{"compound": "zinc-blende GaAs", "system": "nearest-neighbor Si(As)–Va(As) pair, charge +1, spin 1/2, about Cs symmetry, nucleus: Ga with 3 As at 2.45 to 2.46 Å, with the most spin", "method": "HSE06", "remark": "this charge is never the stable one", "net spin on the atom (in its Voronoi cell) [electrons]": 0.403, "net s spin on the atom (in its PAW sphere) [electrons]": 0.053, "net p spin on the atom (in its PAW sphere) [electrons]": 0.171, "net d spin on the atom (in its PAW sphere) [electrons]": 0.001}
{"compound": "monoclinic HfO2", "space_group": "P2_1/c, #14", "system": "nearest-neighbor Sn(Hf)–Sn(Hf) pair, charge +1, spin 1/2, about C1 symmetry, nucleus: Sn with 6 O at 2.03 to 2.20 Å, part of the defect, 3.88 Å from the atom with the most spin", "method": "HSE06", "net spin on the atom (in its Voronoi cell) [electrons]": -0.001, "net p spin on the atom (in its PAW sphere) [electrons]": -0.001}
{"compound": "hafnon (HfSiO4)", "system": "nearest-neighbor B(Si)–Y(Hf) pair, charge -1, spin 1/2, about Cs symmetry, nucleus: Y with 8 O at 2.22 to 2.44 Å, part of the defect, 2.44 Å from the atom with the most spin", "method": "PBEsol on HSE06 geometries", "net spin on the atom (in its Voronoi cell) [electrons]": 0.011}
{"compound": "4H-SiC", "space_group": "P6_3mc, #186", "system": "nearest-neighbor Si(C)–C(i) pair, 4H polytype, charge +1, spin 1/2, on the quasi-cubic site of C, about Cs symmetry, nucleus: Si with 4 C at 1.80 to 1.89 Å, 1.8 Å from the atom with the most spin", "method": "PBEsol on HSE06 geometries", "remark": "this charge is never the stable one", "net spin on the atom (in its Voronoi cell) [electrons]": 0.005}
{"compound": "rutile SnO2", "space_group": "P42/mnm", "system": "Au on Sn's site, charge 0, spin 1/2, about C2h symmetry, nucleus: Sn with 6 O at 2.05 to 2.07 Å, 5.73 Å from the atom with the most spin, mean of 4 alike", "method": "DD-PBE0 on HSE06 geometries", "net spin on the atom (in its Voronoi cell) [electrons]": 0.000}
{"compound": "ordered Hf0.5Zr0.5O2", "space_group": "Pc, #7", "system": "nearest-neighbor Ga(Hf)–La(Zr) pair, polar orthorhombic phase, Hf and Zr in alternate (001) planes, charge -1, spin 1/2, about C1 symmetry, nucleus: La with 8 O at 2.32 to 2.78 Å, part of the defect, 4.43 Å from the atom with the most spin", "method": "r2SCAN on HSE06 geometries", "remark": "this charge is never the stable one", "net spin on the atom (in its Voronoi cell) [electrons]": 0.017}
{"compound": "bixbyite Y2O3", "system": "Cu(Y) center, charge -1, spin 1/2, on the Y site with 6 O at a mean 2.28 Å, about C1 symmetry, nucleus: Y with 6 O at 2.24 to 2.37 Å, 3.33 Å from the atom with the most spin", "method": "r2SCAN on HSE06 geometries", "net spin on the atom (in its Voronoi cell) [electrons]": -0.001}
{"compound": "diamond-cubic Ge", "system": "nearest-neighbor Ga(Ge)–Va(Ge) pair, at the measured lattice, charge -2, spin 1/2, about Cs symmetry, nucleus: Ge with 4 Ge at 2.45 to 2.51 Å, 4.47 Å from the atom with the most spin, mean of 2 alike", "method": "PBEsol on HSE06 geometries", "remark": "probably depends on the cell's size; sensitive to the k-mesh", "net spin on the atom (in its Voronoi cell) [electrons]": 0.012}